Calculated properties

compound, system, method, remark, initial-state Zn 1s binding-energy shift (relative to its element's mean in the defect-free film) [eV], initial-state Zn 1s binding-energy shift (relative to the same atom without the defect) [eV]
amorphous InGaZnO4 of low density (5.53 g/cm³), "Zn atom (bonded to 4 O; 3.88 Å from the defect) at interstitial H (charge +1; as a hydroxyl; nearest metals In at 2.6 Å, In at 2.7 Å, Zn at 2.8 Å, Zn at 3.0 Å and In at 3.1 Å)", r2SCAN, "not checked against measurements; a learned potential made the glass; without the cell's charged background, about 0.2 eV higher per unit of positive charge; with the core hole its sign may differ", 0.18, 0.00